Computed values

* PbO [Pnma]: rev-vdW-DF2 (remark: doubtful: the cell is unstable against strain in DFT) bulk modulus 25 GPa [measured: PbO (phase not stated): bulk modulus = 23.1 GPa]
* Ga2Al2BAs5 [R3m], -1.2% uniaxial strain along [0001]: hybrid DFT (HSE06) mean transverse strain 0.249 %
* Ca3P2O8 [Cmce]: CAM-B3LYP calculated band gap 8.93 eV
* TeSbCl [P3m1]: HSE06+D3 bulk modulus 19 GPa
* ZnIn4P4Se [R3m], +2.4% biaxial strain in the (0001) plane: r2SCAN50 (remark: doubtful: the k-mesh, or the interpolation on it, may be too coarse) calculated smallest direct gap 3.288 eV
* Sr2WAgO6 [C2/m], +2.4% uniaxial strain along [001]: AM05 density of states within about 0.2 eV of the Fermi level 0.325 states/eV per atom
* ordered Sn0.125Ge0.8125Si0.0625 [P3m1]: PET-OMAD-S (machine-learned potential) volume 24.0 Å³ per atom
* chalcopyrite-type CuPN2, +2.4% biaxial strain in the (001) plane: DFT-PBEsol volume 9.8 Å³ per atom